r2SCAN+rVV10 predicts that tricarbonyl(trimethylenemethane)ruthenium adsorbed on a full inhibitor layer of pentanenitrile (bound by BuCN → C5H8N* + ½ H2; 2.8 per nm²) on bare TiN(100) surface (surface cell area 1.78 nm²) (remark: its electronic state is in doubt) has a closest approach of the molecule's O to any surface Ti atom of 2.32 Å, a precursor Ru height above the top non-hydrogen atom of the undisturbed layer of 0.1 Å and an adsorbate net charge from Bader analysis of -0.04 e.